Calculated properties

Compound; Case; Functional; Remark; Result
low-cristobalite SiO2(101) surface with 4.9 F per 100 Å²; etch step (*O)3SiF + HF(g) + HF(g) → (*O)2SiF2 + *OH + HF(g) (HF breaking the Si-O back bond, with a second HF as the proton's relay), periodic slab with a lateral area of 1.63 nm²; transition-state theory on r2SCAN+rVV10; this method missed its lab check on barriers; "decadic logarithm of the barrier-crossing rate constant in s⁻¹ from the adsorbed state at 25 °C -3.2; decadic logarithm of the barrier-crossing rate constant in s⁻¹ from the adsorbed state at 250 °C 2.8; decadic logarithm of the barrier-crossing rate constant in s⁻¹ from the adsorbed state at 600 °C 5.9"
hydrogen-covered silicon (001)-2×1 surface with its in-plane lattice parameter changed by −3.0%; "reaction H* + H* → H2(g) (recombinative desorption; both atoms leave one Si atom) with both atoms from the first of two neighbouring top atoms that aren't dimerised (SiH-H and SiH-H), 2.22 nm² slab cell"; transition-state theory on RPBE//r2SCAN+rVV10; r2SCAN+rVV10 missed its lab check on barriers; "log₁₀ of the first-order rate constant for barrier crossing at 400 °C, in s⁻¹ 1.7; log₁₀ of the first-order rate constant for barrier crossing at 600 °C, in s⁻¹ 4.8; log₁₀ of the first-order rate constant for barrier crossing at 800 °C, in s⁻¹ 6.7; log₁₀ of the first-order rate constant for barrier crossing at 1000 °C, in s⁻¹ 8.0"